Calculated properties

We ran RPBE at r²SCAN's lattice on a F-on-N substitution (F_N) in gallium(III) nitride (+2 charge state, C_3v configuration) and found that its mean distance from F to 4 Ga neighbours (for the defect's F, 72-site cell, one k-point) is 2.208 Å.